Computed values

AM05 run on orthorhombic HfZr2NbSe8 (Pmm2) (remark: doubtful: it includes the strain energy of another functional's geometry) finished: formation energy = -0.9 eV atom⁻¹